{"formula": "zinc-blende GaSb", "sg": "F-43m", "case": "O on Sb's site, net spin 0 μB at charge +1 and 1 μB at charge 0", "xc": "HISS", "remark": "one charge is never the lowest (negative U); such values missed their lab check", "classical (Franck-Condon) emission energy for radiative electron capture at charge +1 [eV]": 0.19, "vertical optical ionization energy, electron to the conduction band, initial charge state 0 [eV]": 0.83, "vertical optical emission energy, defect to valence band, charge 0 before capture [eV]": 0.25, "vertical photoionization energy for hole emission from charge state +1 [eV]": 0.89}
{"formula": "HZO (HfZrO4)", "sg": "Pc, monoclinic", "case": "(H_i + Ti_Hf) complex, polar orthorhombic phase, Hf and Zr in alternate (001) planes, charge -3, C1 symmetry, local vibrational mode: the 3rd highest of 3", "xc": "PBEsol at r2SCAN's lattice", "harmonic frequency ω [cm⁻¹]": 1004}